Simulation summary

According to r2SCAN with HSE06 band edges, Pd on Zr's site in ZrO2 in Pca21 (remark: less sure for a partly filled d or f shell; the host's gap may be too narrow) has a transition level ε(1+/0) measured from the VBM of 0.92 eV, a transition level ε(1+/0) measured down from the CBM of 4.58 eV, a transition level ε(0/1-) measured from the VBM of 2.14 eV, a transition level ε(0/1-) measured down from the CBM of 3.36 eV, a transition level ε(1-/2-) measured from the VBM of 2.80 eV and a transition level ε(1-/2-) measured down from the CBM of 2.70 eV.
At the harmonic transition-state theory on rev-vdW-DF2 level, adsorbed Ru(CH3)Cl3 + adsorbed H → adsorbed RuCl3 + adsorbed CH4 on Al-terminated RuAl(100) (remark: this method missed its lab check on barriers) shows a log10(kf/s⁻¹) at 200 °C, per site at unit coverages of 5.5, a log10(kf/s⁻¹) at 300 °C, per site at unit coverages of 6.9 and a log10(kf/s⁻¹) at 400 °C, per site at unit coverages of 7.9.
According to r2SCAN-D4//PBE0-D3(BJ), the gas-phase reaction Al(hfac)(CH3)2 → Al(CF2C(O)CHC(CF3)O)(CH3) + CH3F (hfac: hexafluoroacetylacetonate) (remark: not checked against measurements) has an enthalpy of reaction at 298 K of 154.5 kJ mol⁻¹.
According to HSE06 on r2SCAN geometries, a Ga atom (neighbours O at 1.83, 1.83 and 1.94 Å; nearest metal Ga at 2.75 Å; 1.85 Å from the defect) with the most spin in its sphere at an O vacancy (charge +1; the missing O was bonded to 2 Ga and 1 Zn; nearest metals Ga at 1.8 Å, Ga at 1.8 Å, Zn at 2.7 Å, Ga at 3.5 Å and Zn at 3.5 Å) in amorphous 2:3:1 indium-gallium-zinc oxide (remark: a learned potential made the glass; this form is never the stable one in HSE06) has a s-projected atomic spin population (PAW sphere) of 0.046 electrons, a p-electron spin moment of the atom within its PAW sphere of 0.093 electrons and an on-site d spin population (PAW sphere) of 0.017 electrons.